DFT (PBEsol) run on Ti3CoPd2Ge3 in Amm2 finished: volume per atom = 15 Å3/atom
PET-OMat-S (machine-learned potential) run on RhNi7 in Fm-3m, -0.8% biaxial strain in the (001) plane finished: strain energy = 1.194 meV/atom, mean in-plane normal stress in the tension-positive convention = -2.146 GPa
SCAN+rVV10 run on C14H18Ag2Cl4As2 in C2/m, #12 finished: density of states within about 0.4 eV of the Fermi energy = 0.074 states/eV per atom
TM run on lead tantalum oxide (Pb2TaO4) in I4/mmm, #139 finished: E_f = -1.8 eV/atom